Simulation summary

formula	space group	system	functional	result
monoclinic Er₃CoSi₃	C2/m	-	DFT (r2SCAN)	C44 80.0 GPa; C55 61.4 GPa; C66 81.3 GPa; C15 -7.4 GPa; C25 1.4 GPa; C35 3.0 GPa
orthorhombic LiBaMnO₃	Cmcm	-	r2SCAN+U shifted to the HSE06 gap	direct absorption edge (α = 1 μm⁻¹) 3.95 eV; calculated E_onset − E_g 0.81 eV; direct absorption edge (α = 10 μm⁻¹) 4.12 eV; α_direct at λ = 589 nm 0.00 per μm; ideal solar cell efficiency η (thickness L = 0.5 μm, direct absorption) 0.3 %
monoclinic CsLiBaBr₄	P2₁/m	-	r2SCAN+rVV10	Cs 5p PDOS per atom integrated over occupied states 6.0; mean energy of the filled cesium 5p states measured from the valence band edge -6.63 eV; Ba 5p PDOS per atom integrated over occupied states 6.0; mean energy of the filled barium 5p states measured from the valence band edge -11.33 eV; Br 4p PDOS per atom integrated over occupied states 5.8; mean energy of the filled bromine 4p states measured from the valence band edge -1.14 eV
orthorhombic CoMoTeO₆	P2₁2₁2	-	r2SCAN+U+rVV10	mean atoms-in-molecules (AIM) charge on Co 1.46 e; mean atoms-in-molecules (AIM) charge on Mo 2.76 e; mean atoms-in-molecules (AIM) charge on Te 2.47 e; mean atoms-in-molecules (AIM) charge on O -1.12 e
orthorhombic LaRu₂Al₁₀	Cmcm	-	DFT (r2SCAN)	electronic DOS at the Fermi energy 0.23 per eV per atom
cubic Ba₂GdCmO₆	Fm-3m	155Gd Mössbauer parameters	DFT (r2SCAN)	δ(Gd) relative to the SmPd₃ source 0.30 mm/s; gadolinium nuclear quadrupole coupling e²Qq 2.60 mm/s; electric field gradient (EFG) V_zz at gadolinium nuclei 5.90 ×10²¹ V/m²; EFG asymmetry parameter η at the Gd site 0.00
orthorhombic BaPdScSe₃	Pnma	-	r2SCAN+rVV10	atomic volume 24.8 Å^3/atom
La3Ge3Cl2	C2/m	-	r2SCAN+rVV10	La 5d PDOS per atom integrated over occupied states 2.0; lanthanum 5d band centre (filled states only, Fermi level at zero) -3.05 eV; La 4f PDOS per atom integrated over occupied states 0.2; lanthanum 4f band centre (filled states only, Fermi level at zero) -2.46 eV; Ge 4s PDOS per atom integrated over occupied states 1.3; germanium 4s band centre (filled states only, Fermi level at zero) -8.61 eV
CuCm2(SO4)2(TeO3)2	P-1	-	DFT (r2SCAN)	calculated E_g 1.75 eV
cubic RhPtAs	F-43m	-	DFT (r2SCAN)	shortest Pt–As bond length 2.50 angstrom; shortest Rh–As bond length 2.50 angstrom
monoclinic C₂H₄AgN₃S₂	P2₁/c	-	r2SCAN+rVV10	electron effective mass m_e* along the a direction 1.7 m_e; out-of-plane (⊥ ab) electron effective mass m* 6.2 m_e; m_e*[010] 11 m_e
tetragonal Sc₅Ga₂Al	I4/mcm	-	DFT (r2SCAN)	partial DOS of Sc 3d states at E_F per eV and Sc atom 0.95; partial DOS of Ga 4s states at E_F per eV and Ga atom 0.022; partial DOS of Ga 4p states at E_F per eV and Ga atom 0.27; partial DOS of Al 3p states at E_F per eV and Al atom 0.15
trigonal MgCd₇O₈	P3m1	-	r2SCAN shifted to the HSE06 gap	calculated E_onset − E_g 0.01 eV; direct absorption edge (α = 10 μm⁻¹) 2.12 eV; α_direct at λ = 589 nm 9.9 per μm; ideal solar cell efficiency η (thickness L = 0.5 μm, direct absorption) 32.1 %
monoclinic Zr₂TiPd₄As₄	Pm	-	DFT (r2SCAN)	C46 0.7 GPa
KTlUCl6	P-31c	-	hybrid DFT (HSE06)	calculated E_g 3.18 eV
triclinic Y₆RuBr₁₀	P-1	-	r2SCAN+rVV10	splitting between the top valence band and the next same-spin band 0.12 eV
AcCm3(PO4)4	Cm	-	DFT (r2SCAN)	shortest P–O bond length 1.54 angstrom; closest curium–oxygen separation 2.38 angstrom; shortest Ac–O bond length 2.46 angstrom
RbCuH2	Fddd	-	r2SCAN shifted to the HSE06 gap	n (E ∥ a, λ = 589 nm) 2.42; index of refraction along b at a wavelength of 589 nm 1.95; refractive index n in the crystallographic c direction at λ = 589 nm 1.94
Sr5IrSnN2	P4/mmm	-	r2SCAN+rVV10	largest sphere-integrated spin magnetic moment 0.66 μ_B
Ti2CoRhBi2	Pm	-	DFT (r2SCAN)	bulk modulus 136 GPa
monoclinic K₂Mn₂C₁₂O₁₂·2H₂O	P2₁/c	-	r2SCAN+rVV10	heat of formation -1.14 eV per atom
triclinic C₁₅H₁₉ClO₃	P-1	-	r2SCAN + SOC	bandgap (r2SCAN, SOC included) 3.30 eV
tetragonal YMg₂Al₅	I4/mmm	-	DFT (r2SCAN)	shortest Mg–Al bond length 2.96 angstrom; shortest Y–Al bond length 2.98 angstrom
GaSbTe3	P21/m	-	r2SCAN+rVV10	hole effective mass along b 0.28 m_e; hole effective mass at 10° from the a axis 0.69 m_e; m_h at 10° to the (001) plane normal 2.0 m_e